First-principles data

LaF3(0001), reaction La* + 3 F* + 2 NMe3(g) → La vacancy + LaF3(NMe3)2(g) at a top La atom (originally bonded to 9 F), 1.33 nm² cell
functional: rev-vdW-DF2//r²SCAN+rVV10
remark: not checked against measurements
ΔE_rxn per atom removed (overall reaction): 3.40 eV

In-Ga-Zn oxide (amorphous, 1:3:2 metal atomic ratio), Zn atom (bonded to 4 O at 1.95 to 2.07 Å), defect-free, quenched sample 2
functional: HSE06 on r²SCAN geometries
remark: such values missed their lab check; a learned potential made the glass
nuclear quadrupole coupling constant C_Q of ⁶⁷Zn: 17.2 MHz